DFT results

Y2Pt4InAl [P-3m1], (10-10) surface, 7.7 Å film
functional: DFT (r2SCAN)
surface energy: 1.7 J/m2

Heusler MnFe$_{2}$Si
functional: r2SCAN+rVV10
density of states within about 0.4 eV of the Fermi level: 0.729 states/eV per atom
spin polarisation near the Fermi level: 93.38 %
largest spin moment on one atom: 2.832 μB